Calculated properties

We ran GGA-PBEsol on rutile TiO2 with 2 Y for Ti and 1 O vacancy in 8 formula units (lowest arrangement found, (101) film clamped to the lattice of SnO2, space group P1, the ideal rutile cell's axes) (remark: the same calculation in PBEsol on the r2SCAN+rVV10 structure missed its lab check) and found that its optical dielectric constant along the a axis is 5.31, its ε∞ along b is 5.29 and its optical permittivity ε∞ along c is 5.90.

When anatase TiO2 co-doped with 2 Sc substituting for Ti and 2 interstitial Li per 8 formula units (lowest-energy config. found, stress = 0, SG C2/m, ideal anatase axes, a ≤ b) is calculated with LDA (remark: the same calculation in PBEsol on the r2SCAN+rVV10 structure missed its lab check; functionals give different space groups), the optical dielectric constant along the a axis is 5.89, the ε∞ along b is 5.78 and the optical permittivity ε∞ along c is 5.41.

We ran PBEsol on r2SCAN+rVV10 geometries on the perovskite phase of CdHfO3 (fully relaxed, R3c, pseudocubic setting, a ≤ b ≤ c) (remark: this method missed its lab check) and found that its optical dielectric constant along the a axis is 5.04, its ε∞ along b is 5.04 and its optical permittivity ε∞ along c is 5.04.

We ran GGA-PBEsol on a SrTiO3/BaZrO3 superlattice (perovskite structure, (110) orientation) (1 and 1 cation planes in turn, stress-free, space group Fmm2, pseudocubic axes a ≤ b) (remark: the same calculation in PBEsol on the r2SCAN+rVV10 structure missed its lab check) and found that its optical dielectric constant along the a axis is 5.32, its ε∞ along b is 5.32 and its optical permittivity ε∞ along c is 4.93.

When rutile-type TiO2 ((110) film clamped to the lattice of SnO2, space group Ima2, the ideal rutile cell's axes a ≤ b) is calculated with PBEsol on r2SCAN+rVV10 geometries (remark: this method missed its lab check), the optical dielectric constant along the a axis is 6.92, the ε∞ along b is 6.92 and the optical permittivity ε∞ along c is 7.01.

We ran GGA-PBEsol on anatase-structured TiO2 ((001) film clamped to the lattice of SrVO3, space group I41/amd, the ideal anatase cell's axes a ≤ b) (remark: the same calculation in PBEsol on the r2SCAN+rVV10 structure missed its lab check) and found that its optical dielectric constant along the a axis is 6.88, its ε∞ along b is 6.88 and its optical permittivity ε∞ along c is 6.36.

We ran PBEsol on r2SCAN+rVV10 geometries on F-doped anatase TiO2 with 4 F substituting for O and 1 titanium vacancy per 16 formula units (most stable of the configurations tested, unstressed, C2 space group, axes in the ideal anatase setting with a ≤ b) (remark: this method missed its lab check) and found that its optical dielectric constant along the a axis is 6.12, its ε∞ along b is 6.12 and its optical permittivity ε∞ along c is 5.73.

When perovskite SrGeO3 (stress-free, space group Pm-3m, pseudocubic axes a ≤ b ≤ c) is calculated with PBEsol on r2SCAN+rVV10 geometries (remark: this method missed its lab check; its symmetry isn't settled), the optical dielectric constant along the a axis is 4.87, the ε∞ along b is 4.87 and the optical permittivity ε∞ along c is 4.87.

When Sn-substituted perovskite BaTiO3 (5 Sn on Ti sites per 8 formula units) (one quasi-random cell, stress-free, space group Amm2, pseudocubic axes a ≤ b ≤ c) is calculated with GGA-PBEsol (remark: the same calculation in PBEsol on the r2SCAN+rVV10 structure missed its lab check), the optical dielectric constant along the a axis is 5.15, the ε∞ along b is 5.03 and the optical permittivity ε∞ along c is 5.03.

We ran GGA-PBEsol on Ca-substituted perovskite BaTiO3 (4 Ca on Ba sites per 8 formula units) (Pmm2 structure, single quasi-random cell, no applied stress, pseudo-cubic axes a, b, c from shortest to longest) (remark: the same calculation in PBEsol on the r2SCAN+rVV10 structure missed its lab check) and found that its optical dielectric constant along the a axis is 5.99, its ε∞ along b is 6.00 and its optical permittivity ε∞ along c is 5.24.

When B1 MgO with 2 substitutional Be on the Mg sublattice per 16-formula-unit supercell (1 SQS cell, (111) film, biax. strain +2%, sp. gr. P1, apc ≤ bpc ≤ cpc) is calculated with LDA (remark: the same calculation in PBEsol on the r2SCAN+rVV10 structure missed its lab check), the optical dielectric constant along the a axis is 3.16, the ε∞ along b is 3.16 and the optical permittivity ε∞ along c is 3.18.

We ran LDA on Pb-doped anatase TiO2 with 1 Pb substituting for Ti and 1 oxygen vacancy per 12 formula units (most stable of the configurations tested, unstressed, P1 space group, axes in the ideal anatase setting with a ≤ b) (remark: the same calculation in PBEsol on the r2SCAN+rVV10 structure missed its lab check; the anatase cell is partly reconstructed) and found that its optical dielectric constant along the a axis is 6.39, its ε∞ along b is 6.56 and its optical permittivity ε∞ along c is 5.91.

When anatase-structured TiO2 ((001) thin film, +2% in-plane biaxial strain, I41/amd, ideal anatase cell setting with a ≤ b) is calculated with GGA-PBEsol (remark: the same calculation in PBEsol on the r2SCAN+rVV10 structure missed its lab check), the optical dielectric constant along the a axis is 6.89, the ε∞ along b is 6.89 and the optical permittivity ε∞ along c is 6.42.

When TiO2 in the rutile structure with Nd on 1 of the Ti sites and H on 1 of the interstitial sites in 8 formula units (stress-free P1 cell, most stable atomic arrangement found, axes from the ideal rutile unit cell (a ≤ b)) is calculated with LDA (remark: the same calculation in PBEsol on the r2SCAN+rVV10 structure missed its lab check; the rutile cell is partly reconstructed), the optical dielectric constant along the a axis is 6.19, the ε∞ along b is 6.15 and the optical permittivity ε∞ along c is 6.92.

When Sn-substituted perovskite SrTiO3 (5 Sn on Ti sites per 8 formula units) (space group P1, single quasi-random configuration, relaxed stress-free cell, referred to pseudocubic axes a ≤ b ≤ c) is calculated with GGA-PBEsol (remark: the same calculation in PBEsol on the r2SCAN+rVV10 structure missed its lab check), the optical dielectric constant along the a axis is 4.81, the ε∞ along b is 4.81 and the optical permittivity ε∞ along c is 4.87.

When perovskite SrTiO3:Na,F (1 Na_Sr + 1 F_O per 4 f.u.) (most stable configuration found, fully relaxed, monoclinic Cm, pseudocubic a ≤ b ≤ c) is calculated with LDA (remark: the same calculation in PBEsol on the r2SCAN+rVV10 structure missed its lab check), the optical dielectric constant along the a axis is 5.91, the ε∞ along b is 5.45 and the optical permittivity ε∞ along c is 5.90.